{"formula": "K2Na3TlO4", "sg": "Pnnm", "xc": "r2SCAN shifted to the HSE06 gap", "na(589 nm)": 1.90, "index of refraction for b-polarized light (589 nm)": 1.89, "n (E ∥ c, λ = 589 nm)": 1.92}
{"formula": "C25H34O3", "sg": "P1, No. 1", "xc": "r2SCAN+rVV10 shifted to the HSE06 gap", "refractive index at 33° from [001] at a wavelength of 589 nm": 1.63, "refractive index for 589 nm light polarised at an angle of 18° to the a-axis": 1.67, "refractive index at 589 nm for light polarized at 21° to b": 1.73}
{"formula": "C12H10N2O4S", "sg": "P-1, No. 2", "xc": "r2SCAN+rVV10 shifted to the HSE06 gap", "refractive index at 24° from [001] at a wavelength of 589 nm": 1.74, "refractive index for 589 nm light polarised at an angle of 50° to the a-axis": 1.93, "refractive index at 589 nm for light polarized at 22° to b": 2.04}
{"formula": "MgGeS3", "sg": "C2/m, No. 12", "xc": "r2SCAN+rVV10 shifted to the HSE06 gap", "n (λ = 589 nm, E nearly ⊥ bc)": 2.39, "index of refraction for b-polarized light (589 nm)": 2.39, "refractive index at 3° from [001] at a wavelength of 589 nm": 2.41}
{"formula": "SiH", "sg": "P-3m1, No. 164", "xc": "r2SCAN+rVV10 shifted to the HSE06 gap", "refractive index at 589 nm (E ⊥ c)": 2.84, "n (E ∥ c, λ = 589 nm)": 2.03}
{"formula": "TaRa2Li3N4", "sg": "C2/c, No. 15", "xc": "r2SCAN shifted to the HSE06 gap", "refractive index at 48° from [001] at a wavelength of 589 nm": 2.42, "refractive index for 589 nm light polarised at an angle of 20° to the a-axis": 2.43, "index of refraction for b-polarized light (589 nm)": 2.48}
{"formula": "PaAg2Cs2Se4", "sg": "C2/m, No. 12", "xc": "r2SCAN+rVV10 shifted to the HSE06 gap", "refractive index (589 nm, nearly ⊥ ab plane)": 2.34, "index of refraction for b-polarized light (589 nm)": 2.45, "refractive index for 589 nm light polarised at an angle of 8° to the a-axis": 2.51}
{"formula": "LaAg5Te4", "sg": "Immm", "xc": "r2SCAN+rVV10 shifted to the HSE06 gap", "na(589 nm)": 3.39, "index of refraction for b-polarized light (589 nm)": 4.02, "n (E ∥ c, λ = 589 nm)": 3.46}
{"formula": "Fe3Cs6Br14", "sg": "P1, No. 1", "xc": "r2SCAN+U+rVV10 shifted to the HSE06 gap", "refractive index for 589 nm light polarised at an angle of 4° to the a-axis": 1.87, "refractive index at 6° from [001] at a wavelength of 589 nm": 1.94, "n(589 nm, E nearly ⊥ ac)": 1.94}
{"formula": "MgGa2TeS6", "sg": "C2/c", "xc": "r2SCAN shifted to the HSE06 gap", "index of refraction for b-polarized light (589 nm)": 3.02, "n (λ = 589 nm, E nearly ⊥ bc)": 3.15, "refractive index at 6° from [001] at a wavelength of 589 nm": 3.23}
{"formula": "ordered Zr0.75Ti0.25Se2", "sg": "R-3m, No. 166", "xc": "r2SCAN+rVV10 shifted to the HSE06 gap", "refractive index at 589 nm (E ⊥ c)": 5.58, "n (E ∥ c, λ = 589 nm)": 3.67}
{"formula": "CsCeMnSe3", "sg": "Cmcm", "xc": "r2SCAN+rVV10 shifted to the HSE06 gap", "na(589 nm)": 2.21, "index of refraction for b-polarized light (589 nm)": 2.06, "n (E ∥ c, λ = 589 nm)": 2.22}
{"formula": "PdLa2Se3", "sg": "Pnma, No. 62", "xc": "r2SCAN+rVV10 shifted to the HSE06 gap", "na(589 nm)": 3.80, "index of refraction for b-polarized light (589 nm)": 3.82, "n (E ∥ c, λ = 589 nm)": 3.97}
{"formula": "K3YPu2Se6", "sg": "C2/m", "xc": "r2SCAN+rVV10 shifted to the HSE06 gap", "n(589 nm, E ⊥ ab)": 2.15, "na(589 nm)": 2.36, "index of refraction for b-polarized light (589 nm)": 2.40}
{"formula": "NiTcF6", "sg": "R-3", "xc": "r2SCAN+U shifted to the HSE06 gap", "refractive index at 589 nm (E ⊥ c)": 1.66, "n (E ∥ c, λ = 589 nm)": 1.67}
{"formula": "SrCs2H2Cl2", "sg": "I4/mmm, No. 139", "xc": "r2SCAN+rVV10 shifted to the HSE06 gap", "refractive index at 589 nm (E ⊥ c)": 1.68, "n (E ∥ c, λ = 589 nm)": 1.69}
{"formula": "Ce2Ba3O5Cl2", "sg": "I4/mmm, No. 139", "xc": "r2SCAN+U shifted to the HSE06 gap", "refractive index at 589 nm (E ⊥ c)": 2.01, "n (E ∥ c, λ = 589 nm)": 1.97}
{"formula": "Cs2MnV2O6Br2", "sg": "Cmm2", "xc": "r2SCAN+U shifted to the HSE06 gap", "na(589 nm)": 1.86, "index of refraction for b-polarized light (589 nm)": 1.95, "n (E ∥ c, λ = 589 nm)": 1.93}
{"formula": "Na2HoMoO8P", "sg": "Ibca, No. 73", "xc": "r2SCAN shifted to the HSE06 gap", "na(589 nm)": 1.74, "index of refraction for b-polarized light (589 nm)": 1.79, "n (E ∥ c, λ = 589 nm)": 1.76}
{"formula": "NpLa2Cs3Te6", "sg": "C2/m, No. 12", "xc": "r2SCAN+rVV10 shifted to the HSE06 gap", "n(589 nm, E ⊥ ab)": 2.44, "index of refraction for b-polarized light (589 nm)": 2.63, "na(589 nm)": 2.76}
{"formula": "TcGdLi4O6", "sg": "C2, No. 5", "xc": "r2SCAN shifted to the HSE06 gap", "refractive index for 589 nm light polarised at an angle of 10° to the a-axis": 1.80, "refractive index (589 nm, nearly ⊥ ab plane)": 2.10, "index of refraction for b-polarized light (589 nm)": 3.01}
{"formula": "Sn3PoS8", "sg": "R-3m, No. 166", "xc": "r2SCAN+rVV10 shifted to the HSE06 gap", "refractive index at 589 nm (E ⊥ c)": 3.31, "n (E ∥ c, λ = 589 nm)": 2.88}
{"formula": "TiFr2Te3O12", "sg": "R-3m, No. 166", "xc": "r2SCAN shifted to the HSE06 gap", "refractive index at 589 nm (E ⊥ c)": 2.00, "n (E ∥ c, λ = 589 nm)": 2.10}
{"formula": "CeK3P2", "sg": "Ibam, No. 72", "xc": "r2SCAN+rVV10 shifted to the HSE06 gap", "na(589 nm)": 2.34, "index of refraction for b-polarized light (589 nm)": 2.35, "n (E ∥ c, λ = 589 nm)": 2.71}